Formula; Symmetry; Theory; Remark; Formation enthalpy [eV/atom]
ordered InSe₀.₅S₀.₅; Pmn2₁; vdW-DF3-opt1; doubtful: it includes the strain energy of another functional's geometry; -0.55